Simulation summary

crystal  symmetry  case  theory  result
ThCoP  P63/mmc  (10-12) surface  DFT (r2SCAN)  ΔE_ads of undissociated CH₄ at the r²SCAN level -0.23 eV
orthorhombic As₂NdNi₂  Pnma  (201) slab  DFT (r2SCAN)  ΔE_ads of undissociated CH₄ at the r²SCAN level -0.24 eV
hexagonal CuGeSc  P6̄2m  (112̄1) slab  DFT (r2SCAN)  ΔE_ads of undissociated CH₄ at the r²SCAN level -0.35 eV
rhombohedral HfLaN₂  R3̄m  (101̄4) slab  DFT (r2SCAN)  ΔE_ads of undissociated CH₄ at the r²SCAN level -0.16 eV; dissociative chemisorption energy of CH₄ with fragments on neighbouring sites at the r²SCAN level 0.07 eV